With PBE, we obtain for Au₂InSb (space group P2₁/m) an Au-site bond length averaged over the 7 nearest neighbours of 2.917 angstrom.